DFT results

r²SCAN gives Mg4MnSe5 [C2/m] a volume per atom of 20.4 Å³/atom. r²SCAN gives Na2OsCdH6 [P-3m1] a volume per atom of 13.1 Å³/atom.